Computed values

Q: What does r²SCAN+rVV10 give for Zr(NMe2)4 adsorbed on amorphous HfO2 with 6.7 F per nm² (0.84 intact molecules per nm²) (remark: one small patch, and a learned potential made the glass; the surface is metastable, as it has a lower form)?
A: The shortest bond from adsorbate N to surface Hf is 2.39 angstrom, the shortest bond from adsorbate Zr to surface F is 2.27 angstrom, the largest change in Zr–N bond distance upon adsorption is 0.148 angstrom, the largest change in C–N bond distance upon adsorption is 0.035 angstrom and the largest change in C–H bond distance upon adsorption is -0.013 angstrom.